Calculated properties

compound; symmetry; theory; result
La2TeO6; P212121; DFT-r2SCAN; net magnetic moment μ 0.00 μ_B/atom
BeSr2As2; Ibam, No. 72; r²SCAN+rVV10; "hydrogenic donor ionization energy ED 35.2 meV; hydrogenic donor radius 12.5 Å; static relative permittivity εr screening a point charge 16.2"
GdLa23O31Cl8F; Cm, No. 8; DFT-r2SCAN; atomic volume 20.0 Å³/atom
Sc2TeS2; Immm, No. 71; r²SCAN+rVV10; "G 34 GPa; elastic modulus 85 GPa"
Hf9C8O2; R-3m, No. 166; r²SCAN+rVV10; "G 161 GPa; elastic modulus 391 GPa"
(001) SnZn2SiAs4 surface; I-42m, No. 121; r²SCAN+rVV10; E_vac − E_VBM 4.70 eV
Sc4HfN3; P63/mmc; DFT-r2SCAN; bulk elastic modulus 139 GPa
Ni10Ge2BTe3; Amm2, No. 38; DFT-r2SCAN; "calculated density 7.20 g/cm^3; formation energy ΔEcp relative to the most competing phases 91 meV per atom; cohesive energy 4.36 eV/atom; D(EF) 0.46 per eV per atom"
Ru4ThCsSi2P2; P4/mmm, No. 123; r²SCAN+rVV10; formation energy -0.87 eV/atom
ZrSi; Pnma; DFT-r2SCAN; "G 97 GPa; elastic modulus 239 GPa"
LaNiO2(O2); P-1; r²SCAN+U; "calculated density 5.62 g/cm^3; formation energy ΔEcp relative to the most competing phases 169 meV per atom"
AlFe4Ti2SiH; Pmmm, No. 47; DFT-PBEsol; "calculated density 6.59 g/cm^3; formation energy ΔEcp relative to the most competing phases 35 meV per atom; D(EF) 0.19 per eV per atom"
AlLiSi2O3N2; P63/mmc, No. 194; DFT-r2SCAN; "G 98 GPa; elastic modulus 246 GPa"
SnPt4; I4/m, No. 87; DFT-r2SCAN; "G 28 GPa; elastic modulus 80.5 GPa"
(001) ScBa2GeO3 surface; P4/nmm, No. 129; r²SCAN+rVV10; surface formation energy 0.70 J/m2
BiPb; Cmcm, No. 63; r²SCAN+rVV10; "calculated density 10.52 g/cm^3; formation energy ΔEcp relative to the most competing phases 55 meV per atom; cohesive energy 2.77 eV/atom; D(EF) 0.55 per eV per atom"